First-principles data

Formula	Symmetry	System	Theory	Remark	Result
trigonal CN5Zr6	P-3m1	-	PBEsol	-	density of states within about 0.4 eV of the Fermi energy 0.291 states/eV per atom
orthorhombic ordered ZnS0.4Se0.4Te0.2	Imm2	(010) surface plane, 6.0 Å thick	r2SCAN	-	ionisation energy 5.40 eV
Zr2AlC MAX phase	P63/mmc	(11-20) surface, 4.9 Å film	PBEsol	-	workfunction 3.53 eV
tetragonal CuMgO2	I4_1/amd	(001) surface plane, 4.5 Å thick	LDA	doubtful	film thickness (nucleus to nucleus) 2.438 Å